Calculations on $\mathrm{Cr_{Hf}}$ in baddeleyite-type HfO$_{2}$ (N↑ − N↓ equivalent to 1 μB at q = +1 and 2 μB at q = 0) with HISS (remark: the host also self-traps holes; such values missed their lab check) yield a vertical photoionization energy (hole release from charge +1) of 2.20 eV.